Calculated properties

Ta3Nb3C2N4 (Pm), O substituting for N (site 4 of 4), 25% O by DFT-PBE => unit-cell edge length a 5.215 Å, b-axis length 5.870 Å, lattice constant c 5.315 Å, doped-site bond distance d_avg, averaged over the 5 nearest neighbours 2.192 Å, ΔV/V (per-atom volumes) 0.005 %